Crystal & System & Functional & Remark & Isotropic ¹⁷O hyperfine coupling [MHz] & Principal ¹⁷O hyperfine value (smallest in size) [MHz] & Principal ¹⁷O hyperfine value (middle in size) [MHz] & Principal ¹⁷O hyperfine value (largest in size) [MHz] \\
\hline
amorphous InGaZnO4 cooled from the melt at 3 K/ps & O atom (neighbours Ga at 1.85 Å (which has 3 O), In at 2.18 Å (5 O), In at 2.20 Å (6 O); 3.18 Å from the defect) at an O vacancy (charge +1; the missing O was bonded to 1 Ga and 3 Zn; nearest metals Ga at 1.8 Å, Zn at 2.1 Å, Zn at 2.9 Å, Zn at 3.1 Å and Ga at 3.3 Å) & HSE06 on r2SCAN geometries & not checked against measurements; a learned potential made the glass; it may ionize in a larger cell; this form is never the stable one in HSE06 & -39.9 & -29.1 & -29.4 & -61.2 \\